ScPSe2S2 in P-1
functional: r2SCAN+rVV10
hole effective mass at 11° from the normal to the ac plane: 0.73 m_0
hole effective mass m_h* at 12° from [001]: 1.9 m_0
m_h* (4° from a): 6.5 m_0

Mg4IrAu2 in R-3m
functional: DFT-r2SCAN
N_5d(E_F) of Ir in states/(eV·Ir atom): 0.46
N_5d(E_F) of Au in states/(eV·Au atom): 0.037

C12H18MnO14S2 in P-1
functional: r2SCAN+U+rVV10
site-resolved magnetic moment (Mn): 4.23 μ_B

Bi2CuTiO6 in P2_1/c
functional: r2SCAN+U
V_zz(Bi): 15.7 ×10²¹ V/m²
electric field gradient asymmetry η at the bismuth nucleus: 0.76
Bi quadrupolar coupling magnitude: 160 MHz
highest-frequency Bi NQR line: 25.4 MHz
V_zz(Cu): -18.1 ×10²¹ V/m²
electric field gradient asymmetry η at the copper nucleus: 0.10

Ti2MnAg in P4/mmm
functional: DFT-r2SCAN
CIE L*: 78
a* value: 3
CIELAB b* (+ yellow, − blue): 0.00
CIELAB chroma C*: 3

Ba3Al2Si4 in C2/m
functional: DFT-r2SCAN
volume per atom: 26.8 Å³/atom

Sc2NTe in R-3m
functional: DFT-r2SCAN
N(E_F): 0.62 per eV per atom

Sc4PdCuGa2 in R-3m
functional: DFT-r2SCAN
volume per atom: 18.1 Å³/atom

defect pyrochlore CsFe2F6 in Pnma
functional: r2SCAN+U shifted to the HSE06 gap
calculated absorption onset energy minus bandgap: 0.00 eV
direct optical absorption onset E_onset at 10 μm⁻¹: 1.45 eV
coefficient of direct absorption for 589 nm light: 0.00 per μm
ideal PCE at 0.5 μm absorber thickness (direct transitions only): 7.8 %

K3GaS3 in C2/m
functional: r2SCAN+rVV10 shifted to the HSE06 gap
refractive index in the long-wavelength limit: 1.89
electronic contribution to the dielectric constant: 3.59
index of refraction n for 589 nm light: 1.95
Δn (long-wavelength limit): 0.067
birefringence (λ = 589 nm): 0.076
reciprocal dispersive power: 21

TiTaCu2Si4 in P4mm
functional: DFT-r2SCAN
shear modulus: 113 GPa
Young's modulus (Y): 275 GPa
lateral contraction ratio ν: 0.22
density: 7.08 g/cc
bulk modulus: 161 GPa
A^U: 0.31

Sc6PdZn3 in P2_1/m
functional: DFT-r2SCAN
volume per atom: 19.5 Å³/atom